Simulation summary

Calculations on a (110) slab of W₂Pt₃Pd (Pmm2) (6.8 Å thick film) with mBEEF yield a work function φ of 5.35 eV.
With r²SCAN, we obtain for a (100) film of SrPtAuSn2 (about 9 Å thick (on the ordered crystal's own axes), with In for the outermost Sn) a work function φ of 3.82 eV.
Calculations on a (110) slab of Hf₂Nb₃TiC₆ (C2/m) (9.0 Å thick film) with HSE06 yield a work function φ of 3.36 eV.
With v2-sregTM, we obtain for an atomically thin sheet of Zr₃VS₈ (R-3m) (2 ML) a work function φ of 6.17 eV.
Calculations on a (100) slab of CaMg₅Ag₂ (Immm) (7.2 Å thick film) with rMS-RPBEl yield a work function φ of 3.27 eV.
Calculations on the (101) surface of La6Sn3O2 (I4/mmm) (9.5 Å film) with r²SCAN yield a work function φ of 2.07 eV.
Calculations on a (110) slab of NbRu₅Si₄ (P4/mmm) (4.1 Å thick film) with r²SCAN yield a work function φ of 4.65 eV.
Calculations on a (11-20) film of LaTaSi3 (about 9 Å thick (on the ordered crystal's own axes), with Ge for the outermost Si) with HSE06 yield a work function φ of 4.31 eV.